| compound | space group | case | method | result |
|---|---|---|---|---|
| Sc5ZrAu4 | P4/mmm | (110) surface, 4.7 Å film | PBEsol | work function 3.6 eV |
| Nb3Mo | #225 | vanadium replacing Mo, substitution level 1/8 | r²SCAN | energy of substitution 0.4 eV |